* clean monoclinic ZrO$_{2}$(-111) surface, C atom (bonded to H and 2 O, and to O of the surface) of intact adsorbed HCOOH, coverage 0.75 per nm²: HSE06 ΔSCF on r²SCAN+rVV10 geometries (remark: not checked against measurements; at best metastable, as a reacted form is lower) C 1s BE relative to that of C coordinated to H and 2 O in HCOOH vapor -1.29 eV
* the gas-phase dissociative ionization e⁻ + SnCl(NMe2) → Sn(NMe2) + Cl⁺ + 2 e⁻: PBE0-D3(BJ)//ωB97X-D3(BJ) (remark: not checked against measurements) minimum energy thermochemically required for the reaction at 0 K 17.08 eV